DFT results

formula  system  functional  remark  log10 of the net rate per site in s⁻¹, ignoring competing reactions (150 °C)  log10 of the net rate per site in s⁻¹, ignoring competing reactions (250 °C)  log10 of the net rate per site in s⁻¹, ignoring competing reactions (350 °C)  log10 of the net rate per site in s⁻¹, ignoring competing reactions (450 °C)
dehydrated amorphous SiO$_2$ with 1.4 free OH groups per nm² and strained, exposed Si atoms  reaction Ge2H6 → GeH3* + GeH3* (opening one of the surface's Si-O bonds), supercell area 1.45 nm², p$_{gas}$ = 10 Pa  transition-state theory on optB88-vdW//r2SCAN+rVV10  r2SCAN+rVV10 missed its lab check on sticking probabilities; one patch of a glass that a learned potential made; the product can fall back, so it assumes a further step that takes 1 s; the slab has a lower form; with estimated vibrations  -8.6  -7.5  -8.2  -8.8